Simulation summary

A Ga atom (bonded to 5 O at 1.88 to 2.00 Å) (the lower in coupling of 2 such) in amorphous Ga2O3 (non-defective cell, melt-quench realization 5) was studied in r2SCAN with semicore states (remark: such values missed their lab check; a learned potential made the glass), where its ⁷¹Ga C_Q equals 21.1 MHz.
A Ga atom (bonded to 5 O at 1.89 to 1.99 Å) in amorphous In-Ga-Zn oxide (In:Ga:Zn = 1:4:1) (defect-free, quenched sample 3) was studied in r2SCAN with semicore states (remark: such values missed their lab check; a learned potential made the glass), where its ⁷¹Ga C_Q equals 26.2 MHz.
Within HSE06 on r2SCAN geometries, a Ga atom (bonded to 4 O; 3.56 Å from the defect) at an O vacancy (charge +2; the missing O was bonded to 3 In and 1 Ga; nearest metals In at 2.3 Å, In at 2.3 Å, Ga at 2.5 Å, In at 2.9 Å and Ga at 3.6 Å) in amorphous indium-gallium oxide (1:2 In:Ga) (remark: such values missed their lab check; a learned potential made the glass; includes a lasting rearrangement of the glass) is found to have a ⁷¹Ga C_Q of -22.1 MHz.
Within LAK on r2SCAN geometries, a Ga atom (bonded to 5 O; 2.57 Å from the defect) at interstitial H (charge +1; as a hydroxyl; nearest metals Ga at 2.4 Å, Ga at 2.4 Å, Ga at 2.6 Å, Zn at 2.7 Å and Zn at 3.1 Å) in amorphous gallium-zinc oxide (5:1 Ga:Zn) (remark: such values missed their lab check; a learned potential made the glass) is found to have a ⁷¹Ga C_Q of 24.6 MHz.
Within r²SCAN, a Ga atom (bonded to 5 O; 3.57 Å from the defect) at an O vacancy (charge +2; the missing O was bonded to 3 Ga and 1 Zn; nearest metals Ga at 2.1 Å, Ga at 2.3 Å, Ga at 2.3 Å, Zn at 2.4 Å and Ga at 3.0 Å) in amorphous In-Ga-Zn-O (In:Ga:Zn = 1:3:2) (remark: such values missed their lab check; a learned potential made the glass) is found to have a ⁷¹Ga C_Q of -5.3 MHz and a quadrupolar asymmetry of 0.76.
Within r2SCAN with semicore states, a Ga atom (bonded to 5 O at 1.84 to 2.30 Å) in amorphous gallium-zinc oxide (2:1 Ga:Zn) (non-defective cell, melt-quench realization 8) (remark: such values missed their lab check; a learned potential made the glass) is found to have a ⁷¹Ga C_Q of -15.7 MHz.
Within HSE06 on r2SCAN geometries, a Ga atom (bonded to 4 O; 3.43 Å from the defect) at an O vacancy with one H 3.3 Å away (charge -1; as H on metal; the missing O was bonded to 2 Ga and 1 Zn; the metals nearest to the vacant site are In at 1.5 Å, Ga at 1.8 Å, Zn at 2.1 Å, In at 3.2 Å and Ga at 3.3 Å) in amorphous In-Ga-Zn oxide (In:Ga:Zn = 1:2:1) (remark: such values missed their lab check; a learned potential made the glass; metals trap two of the electrons, and in HSE06 such forms are almost never as stable as charge +1) is found to have a ⁷¹Ga C_Q of -20.5 MHz.
A Ga atom (bonded to 4 O at 1.83 to 1.88 Å) (the lower in coupling of 2 such) in amorphous gallium-zinc oxide (1:1 Ga:Zn) (non-defective cell, melt-quench realization 3) was studied in LAK on r2SCAN geometries (remark: such values missed their lab check; a learned potential made the glass), where its ⁷¹Ga C_Q equals 10.4 MHz.
A Ga atom (bonded to 4 O at 1.82 to 1.85 Å) in amorphous gallium-zinc oxide (1:5 Ga:Zn) (non-defective cell, melt-quench realization 3) was studied in r2SCAN with semicore states (remark: such values missed their lab check; a learned potential made the glass), where its ⁷¹Ga C_Q equals -8.2 MHz.
Within r²SCAN, a Ga atom (bonded to 4 O; to 5 O without the defect; 2.49 Å from the defect) at an O vacancy (charge +2; the missing O was bonded to 3 Ga; nearest metals Ga at 2.1 Å, Ga at 2.5 Å, Ga at 2.8 Å, Ga at 3.1 Å and Ga at 3.2 Å) in amorphous indium-gallium oxide (1:5 In:Ga) (remark: such values missed their lab check; a learned potential made the glass) is found to have a ⁷¹Ga C_Q of 16.8 MHz and a quadrupolar asymmetry of 0.33.
Within r²SCAN, a Ga atom (bonded to 4 O; 2.44 Å from the defect) at interstitial H (charge +1; as a hydroxyl; nearest metals Ga at 2.4 Å, Ga at 2.5 Å, Ga at 2.6 Å, In at 2.8 Å and Zn at 2.8 Å) in amorphous In-Ga-Zn-O (In:Ga:Zn = 2:3:1) (remark: such values missed their lab check; a learned potential made the glass) is found to have a ⁷¹Ga C_Q of 21.9 MHz and a quadrupolar asymmetry of 0.16.
A Ga atom (neighbours O at 1.83, 1.91 and 1.92 Å; H at 1.53 Å; nearest metal Ga at 3.16 Å; 1.53 Å from the defect) at an O vacancy with one H 4.1 Å away (charge -1; as H on metal; the missing O was bonded to 1 In and 2 Ga; the metals nearest to the vacant site are In at 1.6 Å, In at 1.6 Å, In at 2.9 Å, In at 3.2 Å and Ga at 3.5 Å) in amorphous In-Ga oxide (In:Ga = 2:1) was studied in HSE06 on r2SCAN geometries (remark: such values missed their lab check; a learned potential made the glass; metals trap two of the electrons, and in HSE06 such forms are almost never as stable as charge +1), where its ⁷¹Ga C_Q equals -35.5 MHz and its quadrupolar asymmetry equals 0.23.
A Ga atom (neighbours O at 1.85, 1.86, 2.04 and 2.12 Å; H at 1.67 Å; nearest metal Ga at 3.10 Å; 1.67 Å from the defect) at an O vacancy holding two H (charge +2; as one H on metal and a hydroxyl; the missing O was bonded to 2 In and 2 Ga; nearest metals Ga at 2.0 Å, In at 2.3 Å, Ga at 2.3 Å, In at 3.0 Å and In at 3.3 Å) in amorphous indium-gallium oxide (1:1 In:Ga) was studied in LAK on r2SCAN geometries (remark: such values missed their lab check; a learned potential made the glass; the sign means little, as η is near 1), where its ⁷¹Ga C_Q equals 26.2 MHz and its quadrupolar asymmetry equals 0.94.
A Ga atom (bonded to 4 O at 1.86 to 1.91 Å) in amorphous In-Ga-Zn-O (In:Ga:Zn = 3:2:1) (non-defective cell, melt-quench realization 5) was studied in r2SCAN with semicore states (remark: such values missed their lab check; a learned potential made the glass), where its ⁷¹Ga C_Q equals 13.8 MHz.
A Ga atom (bonded to 5 O; 3.51 Å from the defect) at an O vacancy (charge +2; the missing O was bonded to 2 Ga and 1 Zn; nearest metals Ga at 1.8 Å, Zn at 1.9 Å, Ga at 2.7 Å, Ga at 2.7 Å and Ga at 3.4 Å) in amorphous In-Ga-Zn-O (In:Ga:Zn = 2:1:1) was studied in HSE06 on r2SCAN geometries (remark: such values missed their lab check; a learned potential made the glass), where its ⁷¹Ga C_Q equals 9.3 MHz.
Within LAK on r2SCAN geometries, a Ga atom (bonded to 4 O at 1.81 to 1.86 Å) in amorphous gallium-zinc oxide (1:2 Ga:Zn) (non-defective cell, melt-quench realization 4) (remark: such values missed their lab check; a learned potential made the glass) is found to have a ⁷¹Ga C_Q of 12.3 MHz.